Computed values

monoclinic O₂Zr, Ag substituting for Zr, charge -2, spin 1/2, about C1 symmetry, nucleus: Zr with 7 O at 1.99 to 2.28 Å, 3.71 Å from the atom with the most spin by r2SCAN on HSE06 geometries (remark: hardly checked against measurements for such a metal; the isotropic part is numerically unsure by about 3 MHz; the isotropic part lacks core polarization; in a test radical the isotropic part was over 25% off the all-electron value) → a_iso(⁹¹Zr) -9.93 MHz